Calculated properties

monoclinic C2 Hf1 N2 Nb3 (010) surface [Cm, No. 8], 4.6 Å thick layer / optB88-vdW / density of states within about 0.2 eV of the Fermi level 0.716 states/eV per atom
tetragonal Mo8 Nb1 (110) surface [I4/mmm, No. 139], 20.0 Å thick layer / MGGAC / density of states within about 0.2 eV of the Fermi level 0.644 states/eV per atom
hexagonal Ca1 Mg3 (0001) surface [P6_3/mmc, No. 194], 10.6 Å thick layer / DFT-LDA (remark: doubtful) / density of states within about 0.2 eV of the Fermi level 0.705 states/eV per atom
YNiSiN, (100) film, about 7 Å thick (on the ordered crystal's own axes), with Co for the outermost Ni / DFT (PBEsol) / density of states within about 0.2 eV of the Fermi level 0.432 states/eV per atom
Mg2RhNiSb2 [Ibam], (010) surface, 6.2 Å film / HISS / density of states within about 0.2 eV of the Fermi level 0.514 states/eV per atom
Mg4La2AuAg [Amm2], (110) surface, 4.0 Å film / DFT (PBEsol) (remark: doubtful) / density of states within about 0.2 eV of the Fermi level 0.959 states/eV per atom
tetragonal Ag1 Cu1 (100) surface [P4/nmm, No. 129], 4.3 Å thick layer / DFT (PBEsol) / density of states within about 0.2 eV of the Fermi level 0.258 states/eV per atom
orthorhombic Au3 Cu1 Mg2 (010) surface [Cmmm, No. 65], 20.2 Å thick layer / r2SCAN meta-GGA / density of states within about 0.2 eV of the Fermi level 0.267 states/eV per atom
HfCoAl2, (001) film, about 13 Å thick (on the ordered crystal's own axes), with Ga for the outermost Al / HSE06 hybrid DFT / density of states within about 0.2 eV of the Fermi level 0.222 states/eV per atom
alpha-Sr2CrO4 [I4/mmm], (001) surface, 18.8 Å film / r2SCAN meta-GGA / density of states within about 0.2 eV of the Fermi level 0.440 states/eV per atom / spin polarisation near the Fermi level 100 % / largest spin moment on one atom 1.992 μB
orthorhombic C3 Mo1 Ti2 (001) surface [Pnma, No. 62], 13.7 Å thick layer / DFT-LDA / density of states within about 0.2 eV of the Fermi level 0.375 states/eV per atom
rhombohedral ordered Hf0.5Zr0.5Cu3 (11-20) surface [R-3, No. 148], 3.7 Å thick layer / r2SCAN meta-GGA / density of states within about 0.2 eV of the Fermi level 0.856 states/eV per atom
monoclinic Ir2 La5 Zn5 (100) surface [C2/m, No. 12], 11.5 Å thick layer / HSE12s / density of states within about 0.2 eV of the Fermi level 0.741 states/eV per atom
cubic Ir1 Ru1 Sc1 Zr1 (110) surface [F-43m, No. 216], 11.4 Å thick layer / optB88-vdW / density of states within about 0.2 eV of the Fermi level 0.721 states/eV per atom
tetragonal Ni2 Pt1 (001) surface [I4_1/amd, No. 141], 5.5 Å thick layer / r2SCAN meta-GGA / density of states within about 0.2 eV of the Fermi level 1.152 states/eV per atom / largest spin moment on one atom 0.987 μB
tetragonal Al1 Ir2 Mo1 (110) surface [P4/mmm, No. 123], 4.0 Å thick layer / MS-PBEl / density of states within about 0.2 eV of the Fermi level 0.920 states/eV per atom
BaAg2Sn2 [I4/mmm] / PBEsol+D3(BJ) / density of states within about 0.2 eV of the Fermi level 0.370 states/eV per atom
monoclinic Ag4 Au3 In2 [C2/m, No. 12] / DFT (PBEsol) / density of states within about 0.2 eV of the Fermi level 0.302 states/eV per atom / shear modulus (Hill average) 26.85 GPa / Young's modulus (Hill average) 75.02 GPa / Poisson's ratio (Hill average) 0.397 / longitudinal speed of sound in a polycrystal 3.469 km/s / transverse speed of sound in a polycrystal 1.433 km/s
Pd3In [Pmmn], (100) surface, 4.6 Å film / HSE06 hybrid DFT / density of states within about 0.2 eV of the Fermi level 0.373 states/eV per atom
TiAuAl [I4mm], (110) surface, 4.1 Å film / DFT (PBEsol) / density of states within about 0.2 eV of the Fermi level 1.447 states/eV per atom
tetragonal Al1 Ni7 [I4/mmm, No. 139] / PBEsol+SOC / density of states within about 0.2 eV of the Fermi level 1.304 states/eV per atom / largest spin moment on one atom 0.479 μB / largest orbital moment on one atom, in size 0.039 μB
monoclinic Au1 Ni1 Sn4 (001) surface [P2_1/c, No. 14], 13.2 Å thick layer / HSE06 hybrid DFT (remark: doubtful) / density of states within about 0.2 eV of the Fermi level 0.453 states/eV per atom
cubic Nb3 Rh1 (110) surface [Fm-3m, No. 225], 4.5 Å thick layer / DFT (PBEsol) / density of states within about 0.2 eV of the Fermi level 0.893 states/eV per atom
orthorhombic Co1 Ge1 Zr1 (010) surface [Pnma, No. 62], 3.9 Å thick layer / DFT (PBEsol) / density of states within about 0.2 eV of the Fermi level 1.024 states/eV per atom